Computed values

When a neutral vacant nickel site in tetragonal La2CoNiN (P4/mmm) (30-atom supercell) is calculated with r2SCAN, the mean radial displacement of the defect's first coordination shell (positive outward) is 0.042 angstrom and the maximum host-atom displacement is 0.135 angstrom.

We ran r2SCAN+rVV10 on the (110) surface plane of cubic PbPo (lead polonide) (Fm-3m) (11.6 Å slab) and found that its EA is 4.36 eV.

We ran N12-SX on a tetragonal NiTaO4(110) slab (I4_1md) (4.6 Å slab) and found that its calculated energy gap is 3.09 eV.

We ran HSE06 on carbon-site fluorine in rock salt hafnium monocarbide (Fm-3m) (doped with 12.5% fluorine) and found that its average DOS within approximately ±0.4 eV of the Fermi level is 0.191 states/eV per atom.

We ran HSE06 on germanium-site aluminum in hexagonal Y5Ge3 (P6_3/mcm) (1 out of 12) and found that its substitution energy E_sub is 1.45 eV.

We ran SOGGA on a neutral vacant neodymium site in tetragonal NdIrSi3 (I4mm) (25-atom supercell, referenced to the pure elements) (remark: doubtful: it includes the strain energy of another functional's geometry) and found that its energy of formation is 5.02 eV.

We ran r2SCAN on a hexagonal NiCu3(11-20) slab (P-6m2) (7.5 Å slab) and found that its average DOS within approximately ±0.2 eV of the Fermi level is 0.497 states/eV per atom, its spin polarization near E_F is -17.35 % and its maximum local spin moment is 0.653 μB.

When orthorhombic ordered ZnS0.25Se0.5Te0.25 (Amm2) is calculated with HSE06, the volume per atom is 23.7 Å³/atom.